Calculated properties

- MgBa$_2$ (space group I4/mmm): linear response in PBEsol λ$_e$-ph 0.43
- CaZr2Se4 (space group P2/m): r2SCAN, from the optical spectrum Drude plasma frequency 3.66 eV
- MgPd5Si (space group P4/mmm): r2SCAN D$_{calc}$ 9.08 g/cm^3, signed distance to the hull of all other phases (positive above) -1 meV atom⁻¹, cohesive energy 4.44 eV atom⁻¹, density of states at the Fermi level 0.31 per eV per atom
- ZrCaNa$_2$O$_4$ (space group P1): HSE06 calculated band-gap energy 5.09 eV